Q: What does r2SCAN give for 3C-metallic silver?
A: The mean Fermi speed is 14.68 10⁵ m/s, the intraband plasma frequency ωp (isotropic average) is 9.334 eV and the orientation-averaged ρλ product is 8.509 10⁻¹⁶ Ω m².
Experimentally, Ag (Fm-3m) has a plasma energy of 9.2 eV (optical constants).